{"formula": "MnCrVNb", "sg": "#216", "xc": "r2SCAN meta-GGA", "interband imaginary permittivity ε″ at 0.5 eV": 74, "interband imaginary permittivity ε″ at 0.75 eV": 29, "interband imaginary permittivity ε″ at 1 eV": 26, "interband imaginary permittivity ε″ at 1.25 eV": 29, "interband imaginary permittivity ε″ at 1.5 eV": 29, "interband imaginary permittivity ε″ at 2 eV": 29}